formula  case  functional  remark  result
the reaction Mo((CH3)3CNH)N* → MoN* + (CH3)3CNH* on Mo/N-terminated β-Mo2N(001)  -  harmonic transition-state theory on optB88-vdW//rev-vdW-DF2  the same calculation in rev-vdW-DF2 missed its lab check on barriers; no saddle, as the path falls straight to the products  log10 of the forward rate coefficient in s⁻¹ at 200 °C 2.3; log10 of the forward rate coefficient in s⁻¹ at 300 °C 4.0; log10 of the forward rate coefficient in s⁻¹ at 400 °C 5.2; log10 of the reverse rate constant in s⁻¹ at 300 °C, per site at unit coverages 9.8
the reaction CH3CCH* → CH3CC* + H* on Si-terminated TaSi2(10-12)  -  harmonic transition-state theory on rev-vdW-DF2  this method missed its lab check on barriers; the surface itself rearranges  log10 of the forward rate coefficient in s⁻¹ at 200 °C 4.5; log10 of the forward rate coefficient in s⁻¹ at 300 °C 6.1; log10 of the forward rate coefficient in s⁻¹ at 400 °C 7.2; log10 of the reverse rate constant in s⁻¹ at 300 °C, per site at unit coverages 4.6; log₁₀ of the surface reaction probability per collision from the gas phase at 300 °C 0.0
the reaction Ru(C6H6)(chd)* → Ru(chd)* + C6H6* on Ru(0001) precovered with 7.5 H per nm²  1.59 nm² cell, chd: 1,3-cyclohexadiene  harmonic transition-state theory on rev-vdW-DF2  this method missed its lab check on clean surfaces' barriers; the path may rise further; only an estimate, as no saddle converged; may be too fast, as any rise to the separated fragments isn't counted  log10 of the forward rate coefficient in s⁻¹ at 200 °C 2.7; log10 of the forward rate coefficient in s⁻¹ at 300 °C 4.4; log10 of the forward rate coefficient in s⁻¹ at 400 °C 5.6
reaction W(N(CH3)2)2* + H* → W(N(CH3)2)* + HN(CH3)2* on W(110)  -  harmonic transition-state theory on rev-vdW-DF2  this method missed its lab check on barriers; no saddle was found on the path  log10(kf/s⁻¹) at 200 °C, per site at unit coverages -9.6; log10(kf/s⁻¹) at 300 °C, per site at unit coverages -5.4; log10(kf/s⁻¹) at 400 °C, per site at unit coverages -2.4; log10 of the reverse rate constant in s⁻¹ at 300 °C, per site at unit coverages 9.0
decomposition of surface-bound CH3CHCH2 to surface-bound CH2CHCH2 and hydrogen adatom on Rh(211)  -  harmonic transition-state theory on RPBE//rev-vdW-DF2  -  log10 of the forward rate coefficient in s⁻¹ at 200 °C 11.2; log10 of the forward rate coefficient in s⁻¹ at 300 °C 11.5; log10 of the forward rate coefficient in s⁻¹ at 400 °C 11.7; log10 of the reverse rate constant in s⁻¹ at 300 °C, per site at unit coverages 7.4; log₁₀ of the surface reaction probability per collision from the gas phase at 300 °C -0.1
bond scission of adsorbed SiH3SiHSiH3 that gives SiH3SiH* and SiH3* on the Si-terminated (111) surface of NiSi2  -  harmonic transition-state theory on rev-vdW-DF2  this method missed its lab check on barriers  log10 of the forward rate coefficient in s⁻¹ at 200 °C 6.7; log10 of the forward rate coefficient in s⁻¹ at 300 °C 7.6; log10 of the forward rate coefficient in s⁻¹ at 400 °C 8.2; log10 of the reverse rate constant in s⁻¹ at 300 °C, per site at unit coverages 5.1
the reaction Rh(acac)(CO)2* + H* → Rh(CO)2* + Hacac* on Al/Rh-terminated RhAl(110)  Hacac: acetylacetone (enol), acac: acetylacetonate  harmonic transition-state theory on r2SCAN+rVV10//rev-vdW-DF2  the same calculation in rev-vdW-DF2 missed its lab check on barriers; the saddle is only one stage's, and another may be higher; DFT didn't follow the whole path  log10(kf/s⁻¹) at 200 °C, per site at unit coverages -3.7; log10(kf/s⁻¹) at 300 °C, per site at unit coverages -0.4; log10(kf/s⁻¹) at 400 °C, per site at unit coverages 1.9; log10 of the reverse rate constant in s⁻¹ at 300 °C, per site at unit coverages 1.1
surface dissociation step PF2* + * → PF* + F* on Ni/Si-terminated NiSi(111)  -  harmonic transition-state theory on rev-vdW-DF2  this method missed its lab check on barriers; the surface itself rearranges  log10 of the forward rate coefficient in s⁻¹ at 200 °C 8.1; log10 of the forward rate coefficient in s⁻¹ at 300 °C 8.8; log10 of the forward rate coefficient in s⁻¹ at 400 °C 9.4; log10 of the reverse rate constant in s⁻¹ at 300 °C, per site at unit coverages -4.1
elementary step SiF4* → SiF3* + F* on Si-covered Ir(211) with 16.4 preadsorbed Si atoms per nm²  1.09 nm² surface supercell  harmonic transition-state theory on RPBE//rev-vdW-DF2  the surface itself rearranges; the layer rearranges into a lower form than its reference; the layer is metastable  log10 of the forward rate coefficient in s⁻¹ at 200 °C -0.2; log10 of the forward rate coefficient in s⁻¹ at 300 °C 1.8; log10 of the forward rate coefficient in s⁻¹ at 400 °C 3.3; log10 of the reverse rate constant in s⁻¹ at 300 °C, per site at unit coverages -3.0
reaction Mo(C6H6)2* → Mo(cyclo[CCHCHCHCHCH])(C6H6)* + H* on Si-terminated hexagonal MoSi2(10-11)  -  harmonic transition-state theory on optB88-vdW//rev-vdW-DF2  the same calculation in rev-vdW-DF2 missed its lab check on barriers  log10 of the forward rate coefficient in s⁻¹ at 200 °C 0.4; log10 of the forward rate coefficient in s⁻¹ at 300 °C 2.5; log10 of the forward rate coefficient in s⁻¹ at 400 °C 3.9; log10 of the reverse rate constant in s⁻¹ at 300 °C, per site at unit coverages -11.4; log₁₀ of the surface reaction probability per collision from the gas phase at 300 °C -2.7
reaction ScHCp2* + H* → ScCp2* + H2* on Al/Sc-terminated Al3Sc(111)  -  harmonic transition-state theory on rev-vdW-DF2  this method missed its lab check on barriers; only an estimate, as no saddle converged  log10(kf/s⁻¹) at 200 °C, per site at unit coverages 0.2; log10(kf/s⁻¹) at 300 °C, per site at unit coverages 2.4; log10(kf/s⁻¹) at 400 °C, per site at unit coverages 4.0; log10 of the reverse rate constant in s⁻¹ at 300 °C, per site at unit coverages 6.6
reaction Al(N(CH3)2)2(EtCp)* → Al(N(CH3)2)2* + (EtCp)* on Al-terminated RuAl(100)  -  harmonic transition-state theory on rev-vdW-DF2  this method missed its lab check on barriers  log10 of the forward rate coefficient in s⁻¹ at 200 °C 8.4; log10 of the forward rate coefficient in s⁻¹ at 300 °C 9.4; log10 of the forward rate coefficient in s⁻¹ at 400 °C 10.1; log10 of the reverse rate constant in s⁻¹ at 300 °C, per site at unit coverages 9.6; log₁₀ of the surface reaction probability per collision from the gas phase at 300 °C 0.0